Calculated properties

low-density amorphous InGaZnO4 (mass density 5.53 g/cm³) containing an H_i defect, N = 168 atoms, sample 1 / r2SCAN + transition-state theory (remark: a learned potential made the glass; not checked against measurements) / D(H⁺)/D(D⁺) at 100 °C 2.4 / D(H⁺)/D(D⁺) at 200 °C 1.8 / D(H⁺)/D(D⁺) at 300 °C 1.6 / D(H⁺)/D(D⁺) at 400 °C 1.5
reaction IrCp(CO)2* → IrCp(CO)* + CO* on Si-terminated IrSi(011) (axes b < a < c) / harmonic transition-state theory on r2SCAN+rVV10//rev-vdW-DF2 (remark: the same calculation in rev-vdW-DF2 missed its lab check on barriers) / log10 k_f(200 °C) in s⁻¹ 10.5 / log10 k_f(300 °C) in s⁻¹ 11.0 / log10 k_f(400 °C) in s⁻¹ 11.4 / base-10 logarithm of the per-site reverse rate constant in s⁻¹ at 300 °C and unit coverages 9.3 / reactive sticking coefficient at 300 °C (log10) 0.0